Simulation summary

At the B2GP-PLYP-D3(BJ)//ωB97X-D3(BJ) level, the EI fragmentation C2H5Cl + e⁻ → [CH3]⁺ + CH2Cl + 2e⁻ (gas phase) (parent molecule: chloroethane) (remark: this method's mean absolute error is over its lab check's limit) shows a thermochemical threshold energy at 0 K of 13.46 eV.
According to a mean-field microkinetic model on RPBE//rev-vdW-DF2 (worse than guessing on published processes), thermal NiSi ALD on Ni/Si-terminated NiSi(111) using the pulse sequence Ni(iPr-dad)2/SiH4/H2 (doses: 10 Pa for 2 s then 100 Pa for 10 s then 100 Pa for 10 s, with 5 s purges, iPr-dad: 1,4-diisopropyl-1,4-diazabutadiene) (remark: this model missed its lab check; growth from the precursor alone may be false; the model has no sink for the precursor's carbon, so any that stays limits growth; no growth of NiSi; that may be false, as this functional puts deposition too far uphill) has a net Ni growth per cycle (100 °C) of 0.00 atoms/nm², a net Si growth per cycle (100 °C) of 0.00 atoms/nm², a net Ni growth per cycle (400 °C) of 0.00 atoms/nm² and a net Si growth per cycle (400 °C) of 0.00 atoms/nm².
At the r²SCAN-D4/SMD//B3LYP-D4 level, water attack facilitated by H3PO4(aq) on the SiN_x model cluster Si(NH2)F2-N(SiH3)2 with rupture of the Si–N bond (1 M etchant, 3 more waters treated explicitly, associative channel) (remark: this method missed its lab check; the change with temperature is unreliable; probably overstates the barrier, as another protonated group would leave first; ωB97M-V's Si-N barriers are far below those from measured etch rates) shows a log10 of the Eyring rate per bond in s⁻¹ (80 °C, 1 mol/L of etchant) of 5.1 and a log10 of the Eyring rate per bond in s⁻¹ (160 °C, 1 mol/L of etchant) of 5.5.
According to ωB97M-V//ωB97X-D3(BJ), the gas-phase dissociation GaCl3(NHMe2)⁻ → GaCl2(NHMe2)⁻ + Cl (remark: not checked against measurements) has a dissociation energy at 0 K of 2.80 eV.